Simulation summary

According to r²SCAN+rVV10, LiPaS6Sb2 (R3) has a lithium electric field gradient (V_zz) of 0.048 ×10²¹ V/m², a lithium electric field gradient (EFG) asymmetry parameter of 0.00, an abs(C_Q) for Li of 0.047 MHz, a highest ν_NQR(Li) of 0.023 MHz, a protactinium electric field gradient (V_zz) of 7.86 ×10²¹ V/m² and a protactinium electric field gradient (EFG) asymmetry parameter of 0.00. According to r²SCAN+U, Fe3Li5Mn2O10 (P-1) has a manganese electric field gradient (V_zz) of -1.82 ×10²¹ V/m², a manganese electric field gradient (EFG) asymmetry parameter of 0.70, an abs(C_Q) for Mn of 14.5 MHz and a highest ν_NQR(Mn) of 4.03 MHz.